Calculated properties

MnFeRhP in I-4 was studied in DFT-r2SCAN, where its energy of formation equals -0.44 eV per atom.